DFT results

Crystal	Space group	Case	Method	Remark	Result
AuLa	Cmcm, orthorhombic	-	r²SCAN	-	magnetization M 0.00 μB per atom
MnMg$_{3}$O$_{4}$	R$\bar{3}$m, rhombohedral	-	r²SCAN+U	-	computed VBM–CBM gap 3.40 eV
Zn2SiO4-III	Pnma	(100) surface	r²SCAN+rVV10	-	surface formation energy 1.11 J m-2
AlZn$_{2}$Hf	P4/mmm, tetragonal	-	Eliashberg theory (on r²SCAN's linear response, with PBEsol's spin-orbit correction)	-	r2SCAN electronic specific heat coefficient γ, including any spin-orbit correction 3.14 mJ/(mol K²); anisotropic Eliashberg Tc with the r2SCAN functional (incl. SOC correction, if any) 0.0 K; EPC constant λ 0.23; r2SCAN superconducting transition temperature from isotropic Eliashberg theory including any spin-orbit correction 0.0 K; r2SCAN λ⟨ω²⟩ with spin-orbit correction where applied 88 meV²; logarithmically averaged phonon energy ħω_log 16.2 meV
BaNdGaO4	P212121	-	r²SCAN+rVV10	4f levels left out	computed VBM–CBM gap 4.46 eV
Fe$_{3}$Sr$_{4}$O$_{10}$	I4/mmm, tetragonal	-	r²SCAN+U, with independent particles	-	film extinction coefficient at 248 nm 0.37; index of refraction of the film at 248 nm 1.43
Ni$_{8}$La$_{16}$O$_{33}$	I$\bar{4}$, tetragonal	-	r²SCAN	-	bulk elastic modulus 131 GPa
Mo$_{2}$C	P$\bar{3}$1m, trigonal	-	GGA-PBEsol	-	line resistivity at 8 nm linewidth and 300 K (square cross-section) 50.4 μΩ-cm